According to rev-vdW-DF2, an ordered monolayer of the phosphonic acid C11H25O3P (R-PO(OH)2 → RPO3H* + ½ H2, R = undecyl) on (111) face of bare nickel (4.81 × 10¹⁴ molecules/cm², 1 per cell) (remark: this kind of calculation missed its lab check; such tilts were far too large) has a chain tilt angle from the surface normal of 21 degrees.

According to rev-vdW-DF2, an ordered monolayer of the silanetriol C8H20O3Si (O-H* + R-Si(OH)3 → O-Si(OH)2R* + H2O, R = octyl) on α-quartz SiO2(10-10) with 7.6 vicinal silanols per nm² (3.82 molecules per nm², 1 per cell) (remark: this kind of calculation missed its lab check; such tilts were far too large; the silanes aren't cross-linked) has a chain tilt angle from the surface normal of 48 degrees.

At the rev-vdW-DF2 level, an ordered monolayer of the carboxylic acid C7H6O2 (R-COOH → RCOO* + ½ H2, R = phenyl) on (111) face of bare aluminum (3.63 × 10¹⁴ molecules/cm², 1 per cell) (remark: this kind of calculation missed its lab check; such tilts were far too large) shows a chain tilt angle from the surface normal of 4 degrees.

According to rev-vdW-DF2, an ordered monolayer of the aminosilane C10H16F9NSi (O-H* + R-SiMe2(NMe2) → O-SiMe2R* + HNMe2, R = 1H,1H,2H,2H-perfluorohexyl) on 4H-SiC(0001), with one OH on each top Si atom (2.04 molecules per nm², 1 per cell) (remark: this kind of calculation missed its lab check; on the hexagonally stacked one of this polytype's two terraces; such tilts were far too large) has a chain tilt angle from the surface normal of 47 degrees.

At the rev-vdW-DF2 level, an ordered monolayer of the sulfonic acid C18H38O3S (R-SO3H → RSO3* + H*, R = octadecyl, H* on a surface anion) on unmodified AlN (10-10) surface (3.24 × 10¹⁴ molecules/cm², 1 per cell) (remark: this kind of calculation missed its lab check; such tilts were far too large) shows a chain tilt angle from the surface normal of 51 degrees.

According to rev-vdW-DF2, an ordered monolayer of the sulfonic acid C12H26O3S (R-SO3H → RSO3* + ½ H2, R = dodecyl) on (111) face of bare gold (3.43 × 10¹⁴ molecules/cm², 1 per cell) (remark: this kind of calculation missed its lab check; such tilts were far too large; without the herringbone reconstruction) has a chain tilt angle from the surface normal of 51 degrees.

At the rev-vdW-DF2 level, an ordered monolayer of the alcohol C10H5F17O (R-OH → RO* + H*, R = 1H,1H,2H,2H-perfluorodecyl, H* on a surface anion) on bare tetragonal SrTiO3(001), SrO-ended (3.3 × 10¹⁴ molecules/cm², 1 per cell) (remark: this kind of calculation missed its lab check; such tilts were far too large) shows a chain tilt angle from the surface normal of 40 degrees.

According to rev-vdW-DF2, an ordered monolayer of the carboxylic acid C7HF5O2 (R-COOH → RCOO* + H*, R = pentafluorophenyl, H* on a surface anion) on bare monoclinic HfO2(001) (1.9 molecules per nm², 1 per cell) (remark: this kind of calculation missed its lab check; such tilts were far too large; the reference surface relaxed to a lower form) has a chain tilt angle from the surface normal of 48 degrees.